CdHgTe2 (Pmn21), (100) surface, 9.2 Å film by DFT-PBE -> electron affinity χ 3.9 eV
CdO (F-43m), (110) surface, 14.6 Å film by DFT-PBE -> electron affinity χ 5.3 eV
trigonal CdZn2Te3 (11-20) (P3m1), film thickness 8.7 Å by PBE0@PBE -> electron affinity χ 2.8 eV
rhombohedral ScZnAlO4 (11-20) (R3m), film thickness 6.4 Å by DFT (LDA) -> electron affinity χ 3.2 eV
orthorhombic ordered Zr0.5Ti0.5O2 (100) (Pmma), film thickness 7.8 Å by r²SCAN0 -> electron affinity χ 3.3 eV
trigonal PtSeTe (P3m1), sheet, layer number N = 1 by rev-vdW-DF2 (remark: doubtful) -> electron affinity χ 4.8 eV
CuPt-type In0.5Ga0.5As (11-20), film thickness 4.2 Å by PBE+D3 -> electron affinity χ 3.7 eV
tetragonal ordered Cd0.5Zn0.5Te (110) (I-42d), film thickness 11.1 Å by PBE+D3(BJ) -> electron affinity χ 3.6 eV
rhombohedral MgSiN2 (11-20) (R-3m), film thickness 8.5 Å by HSE06@PBE -> electron affinity χ 1.9 eV
tetragonal Ag2HgSiTe4 (100) (I-42m), film thickness 6.3 Å by HSEsol -> electron affinity χ 4.0 eV
CdHg2Zn2Te5 (Cm), (010) surface, 6.6 Å film by DFT (LDA) -> electron affinity χ 4.0 eV
monoclinic BaSeS (010) (Cc), film thickness 4.9 Å by PBE+D3 -> electron affinity χ 3.8 eV
ordered GeSe0.25S0.75, sheet by DFT-PBE -> electron affinity χ 3.1 eV
monoclinic Ga6TeSe3S2 (Cm), sheet, 3L by r²SCAN+rVV10 (remark: doubtful) -> electron affinity χ 4.5 eV
rhombohedral InTe (R3m), sheet, 2L by r²SCAN+D3(BJ) (remark: doubtful) -> electron affinity χ 3.9 eV
orthorhombic perovskite SrZrO3 (100) (Pnma), film thickness 8.7 Å by optB88-vdW -> electron affinity χ 2.3 eV